{"formula": "near-interface oxygen interstitial in HfO2/SiO2/strained Si0.5Ge0.5(001) (lattice-matched in plane to Si)", "case": "0.1 Å into the amorphous SiO2 from interface 1, the upper (001) face of Si0.5Ge0.5 against SiO2, bonded to 2 Si at charge 0, bonded to 2 Si at charge -2", "xc": "HSE06", "remark": "one site in one model; one charge is only metastable; the defect moves or rebonds away from this site; not converged with the cell's size; this method missed its lab check", "thermodynamic charge-state transition energy (0/-2) from the valence band top of Si0.5Ge0.5 [eV]": 1.42, "conduction band minimum of Si0.5Ge0.5 minus the (0/-2) charge transition level [eV]": -0.68, "0/-2 trap level above the valence band edge of amorphous SiO2 [eV]": 5.90, "energy from the 0/-2 transition level up to the amorphous SiO2 CBM [eV]": 1.57, "0/-2 trap level above the valence band edge of amorphous HfO2 [eV]": 5.12, "energy from the 0/-2 transition level up to the amorphous HfO2 CBM [eV]": 0.43}